First-principles data

tetragonal Fe₃Au₄ in I4/mmm; DFT-r2SCAN; nearest-neighbour Fe–Fe distance: 2.47 Å; nearest-neighbour Fe–Au distance: 2.70 Å
trigonal Tl₃CaCd₂F₉ in P3̄m1; DFT-r2SCAN; nearest-neighbour Cd–F distance: 2.19 Å; nearest-neighbour Ca–F distance: 2.22 Å; nearest-neighbour Tl–F distance: 3.00 Å
monoclinic Sr₂CaSnSe₄ in P2/m; r²SCAN+rVV10; nearest-neighbour Ca–Se distance: 3.00 Å; nearest-neighbour Sn–Se distance: 3.03 Å; nearest-neighbour Sr–Se distance: 3.08 Å
YNbNi10 in Pmmm; DFT-r2SCAN; nearest-neighbour Ni–Ni distance: 2.31 Å; nearest-neighbour Nb–Ni distance: 2.61 Å; nearest-neighbour Y–Ni distance: 2.79 Å
Na3Sc(PO4)2 in C2/m; DFT-r2SCAN; nearest-neighbour P–O distance: 1.51 Å; nearest-neighbour Sc–O distance: 2.07 Å; nearest-neighbour Na–O distance: 2.25 Å
orthorhombic NiGeAs in Pmn2₁; DFT-r2SCAN; nearest-neighbour Ni–As distance: 2.36 Å; nearest-neighbour Ni–Ge distance: 2.39 Å
Ta2MnFe3 in P63/mmc; DFT-r2SCAN; nearest-neighbour Fe–Fe distance: 2.37 Å; nearest-neighbour Mn–Fe distance: 2.45 Å; nearest-neighbour Ta–Fe distance: 2.84 Å
rhombohedral Ag₃Bi₃SnSe₈ in R3̄m; r²SCAN+rVV10; nearest-neighbour Sn–Se distance: 2.74 Å; nearest-neighbour Ag–Se distance: 2.82 Å; nearest-neighbour Bi–Se distance: 2.93 Å